1. AgCd2FeO4 (space group P2/m): SCAN average DOS within approximately ±0.2 eV of the Fermi level 0.142 states/eV per atom, spin polarization near EF 9.00 %, max. atomic spin moment ms 4.003 μ_B
2. WMoN2 (space group Pmm2), +1.5% uniaxial strain along [010], other dimensions held: r2SCAN+rVV10 average DOS within approximately ±0.2 eV of the Fermi level 0.507 states/eV per atom, mean Fermi velocity ⟨vF⟩ 5.472 10⁵ m/s, ΔE vs. the undeformed cell 5.197 meV atom⁻¹, uniaxial stress (tension positive) 10.95 GPa